First-principles data

DFT-r2SCAN predicts that Ti2CN4 (space group P-3m1) has a B0 of 187 GPa.

rVV10+SOC gives VHfSe3Te (space group P3m1) a DOS within ~0.2 eV of EF of 0.555 states/eV per atom, a largest on-site spin moment of 1.382 μB and a maximum absolute site-resolved orbital moment m_orb of 0.033 μB.